Calculated properties

Crystal	System	Functional	Remark	E(substitutional Zn) − E(most stable Zn state there) [eV]	Relative energy of the substitutional Zn–vacancy pair on Rh sites, referenced to the most stable Zn state there [eV]	Energy of interstitial or interstitialcy Zn above the most favourable Zn configuration there [eV]
Zn diffusion along the coincidence interface between Rh (111) and the O-terminated (0001) face of α-quartz SiO2	coincidence-site match of 13:4 surface cells, θ = 13.9°, SiO2 strain -1.5%, -1.5%	PBEsol	the same calculation in r2SCAN missed its lab check; an idealized interface	0.00	0.32	0.59